HSE06 gives cubic perovskite STO (remark: doubtful: two programs disagree under PBEsol) a reflectivity R(λ = 589 nm) of 14.43 % and an extinction coefficient κ (λ = 193 nm) of 1.533.